| crystal | case | theory | remark | result |
|---|---|---|---|---|
| (0001) face of beta-Si₃N₄ bearing 6.0 NH₂ and 6.0 NH species per square nanometre | N atom (in C8H24N4Ta; bonded to 2 C and Ta; accepting an H bond from N; one of 4 alike) of the adsorbed product of the step N-H* + Ta(NMe2)5 → N-Ta(NMe2)4* + HNMe2, at a coverage of 0.67/nm² | r2SCAN on r2SCAN+rVV10 geometries | the product may have lower forms | ground-state Bader charge of N -1.25 e; final-state Bader charge of N, including the core-hole charge -1.18 e; adsorbate Bader electron gain in the core-hole state (overstates charge transfer) 0.14; initial-state N 1s CLS range over like atoms (max − min) 0.26 eV |
| (101) face of alpha-cristobalite SiO₂ with 2.4 O-bound trimethylsilyl groups and 2.4 OH groups per square nanometre | N atom (in a molecule with no bond to the surface; bonded to 2 C; accepting an H bond from O) of intact adsorbed pyridine, at a coverage of 0.61/nm² | r2SCAN on r2SCAN+rVV10 geometries | one of several forms of this termination | ground-state Bader charge of N -1.32 e; final-state Bader charge of N, including the core-hole charge -1.18 e; adsorbate Bader electron gain in the core-hole state (overstates charge transfer) 0.12 |